Calculated properties

1. beta-Ga2O3, interstitial nitrogen (N_i), charge -1, at a 3-fold site of O, Cs symmetry, atom: the defect's N, with 1 O and 3 Ga as neighbours: DFT-r2SCAN Einstein wavenumber ν̃_E in the stiffest direction with the remaining atoms held fixed 752 1/cm, Einstein wavenumber along the intermediate principal axis (all other atoms fixed) 701 1/cm, lowest principal Einstein frequency of the atom with the rest of the lattice held fixed 568 1/cm
2. w-GaN:Gd with Gd at 41.7% of cation sites, stress-free, one quasi-random Ga28Gd20N48 cell: DFT (LDA) (remark: not checked against measurements) square of the thickness-mode electromechanical coupling factor k_t 10.0 %
3. NbB2 (space group P6/mmm), ruthenium diffusion by exchange with a vacancy, on Nb's site, paired with a vacancy of Nb: optB86b-vdW on r2SCAN geometries (remark: not checked against measurements) vacancy–solute binding energy, positive for attraction -0.02 eV
4. Si0.5Ge0.5(100)-(2×1), with one Cl on each dimer atom, etch step Cl2(g) → Cl (on the site's neighbour Ge and the site's own Ge) + Cl (on the site's own Ge), with the surface's Ge-Ge parted (the first reaction of Cl2 near the Ge-Si back bond of (*Ge)(*Si)GeCl2; once the site has reacted with 1 Cl2), at a site with one Ge that starts bonded to Cl at 2.18, Cl at 2.27, Si at 2.44 and Ge at 2.52 Å, 1.22 nm² cell: RPBE//r2SCAN+rVV10 (remark: r2SCAN+rVV10 missed its lab check on barriers; another bond may react more easily; includes the strain of a crowded layer; one random arrangement of the alloy) intrinsic activation barrier (referenced to the adsorbed reactants) 1.19 eV, energy of the transition state with respect to the infinitely separated reactants 1.30 eV, backward activation energy E_a,b 1.85 eV, ΔE‡_overall (maximum of E_j − E_i with state j after state i) 1.30 eV
5. bare Ru(0001), reaction [C6H5N]H* + Ta(NMe2)5 → [C6H5N]Ta(NMe2)4* + HNMe2 (Ta(NMe2)5 = pentakis(dimethylamido)tantalum) at a full inhibitor layer of aniline (bound by aniline → C6H6N* + ½ H2; 1.9 per nm²), 1.57 nm² cell, gas at 10 Pa: transition-state theory on rev-vdW-DF2//r2SCAN+rVV10 (remark: not checked against measurements; with estimated vibrations) log10 of the net rate per site in s⁻¹ at 150 °C, ignoring competing reactions -8.6, log10 of the net rate per site in s⁻¹ at 250 °C, ignoring competing reactions -8.3, log10 of the net rate per site in s⁻¹ at 350 °C, ignoring competing reactions -8.0
6. an isolated pair of neutral Ne and Ti atoms, lowest electronic state found, classical scattering by the repulsive part of the potential, Ti striking Ne at rest, by laboratory energy: scalar-relativistic r2SCAN (remark: not checked against measurements) stopping cross section due to elastic nuclear collisions at 337 eV 360 eV Å², stopping cross section due to elastic nuclear collisions at 1012 eV 577 eV Å², stopping cross section due to elastic nuclear collisions at 3372 eV 922 eV Å², stopping cross section due to elastic nuclear collisions at 10116 eV 1170 eV Å²
7. silanol-terminated SiO2 (α-cristobalite, (101) face) with 4.9 single ≡Si–OH sites per nm², surface O atom (bonded to Si, and to La of the adsorbate; level with the adsorbate-free surface's top heavy atom) beside the adsorbed product of the step La-O-H* + HfCl4 → La-O-HfCl3* + HCl (earlier: LaCp3 binds at O-H and loses Cp as CpH, then H2O replaces the grafted group's Cp with OH, releasing CpH (twice)), coverage 0.61 per nm²: HSE06 ΔSCF on r2SCAN+rVV10 geometries (remark: its lab check passed, but had no case like this; the product may have lower forms) O 1s XPS binding energy referred to the vacuum level of the surface before adsorption and calibrated to a single measured peak 535.87 eV, O 1s chemical shift referenced to the substrate's own O 1s line -2.08 eV
8. complex of one oxygen vacancy and 2 fluorine atoms near the a-HfO2/a-InGaZn4O7 interface, 6.7 Å into the amorphous InGaZn4O7 from interface 1: HISS (remark: one site in one model; a lower structure may be missing; a nearby site is lower; a lower state of another sort isn't counted; not checked against measurements) E_reaction (passivation, F2 reservoir) at E_F = E_midgap of amorphous InGaZn4O7, negative for exothermic -4.37 eV, energy change on passivating with 2 HF and liberating H2 (negative if exothermic), E_F at mid-gap of amorphous InGaZn4O7 1.71 eV